According to EV93, H substituting for O in CrGaB2O6 (R-3) (1 in 24) has a total spin magnetic moment of the cell of 13 μB and a largest local spin magnetic moment μ_spin of 3.590 μB.

At the HSE level, the (101) face of NbSc₂Si₂ (P4/mbm) (13.0 Å slab) shows an electron work function of 3.66 eV.